{"formula": "FeRbCs2F6", "sg": "Fm-3m", "case": "Co at the Fe position, 1 in 4", "xc": "hybrid DFT (HSE06)", "largest local magnetic moment (spin contribution) [Bohr magnetons]": 4.351}
{"formula": "MnBaAs2O8", "sg": "C2/m", "xc": "hybrid DFT (HSE06)", "remark": "not the ground state", "largest local magnetic moment (spin contribution) [Bohr magnetons]": 2.700}
{"formula": "Fe3O4", "sg": "I41/amd", "case": "As substituting for O, 1 in 16", "xc": "hybrid DFT (HSE06)", "largest local magnetic moment (spin contribution) [Bohr magnetons]": 4.088}
{"formula": "TiCr2MnSe6", "sg": "R3", "case": "Sn at the Cr position (site 1 of 2), 1 in 6", "xc": "hybrid DFT (HSE06)", "remark": "doubtful", "largest local magnetic moment (spin contribution) [Bohr magnetons]": 4.432}